First-principles data

3C-SiC, antimony-for-silicon substitution, q = +1, defect density 1×10²⁰ cm⁻³, without phonon-carrier scattering | PBEsol (partly with r²SCAN force constants) + T-matrix and Boltzmann transport (remark: the same calculation in r2SCAN missed its lab check on dopants that give free carriers; the defect's scattering is probably a little low; may not be converged in the phonon mesh; from a small supercell, whose images affect the defect strongly) | phonon thermal conductivity at 300 K with defect-induced force-constant changes but no mass difference: 393 W/mK